DFT results

compound & case & theory & remark & core-level Si 2p3/2 binding energy (from the Fermi level, calibrated to one measured line) [eV] & core-level Si 2p3/2 binding-energy shift (relative to the substrate's own line) [eV] \\
\hline
bare NiSi(010), in the setting Pnma, whose b is the shortest axis & surface Si atom (bonded to 4 Ni and Si, and to Ti of the adsorbate; 0.2 Å above the adsorbate-free surface's top heavy atom) beside intact adsorbed TiCl4, coverage 0.89 per nm² & PBEsol ΔSCF on r²SCAN+rVV10 geometries & its lab check passed, but had no case like this; the thin slab distorts; the surface is metastable, as it has a lower form; may be in another magnetic state; at best metastable, as a reacted form is lower & 98.99 & -0.77 \\